Calculated properties

With Meep, on r2SCAN+U with the gap of HSE06, we obtain for Ni5Pd3O12 [R3] (gap: HSE06, wavelength: 328, period: 90, width: 27, height: 135) a wire-grid polarisation extinction ratio for 328 nm light of 31.5 dB and a transmission of the wire grid at 328 nm of 64 %.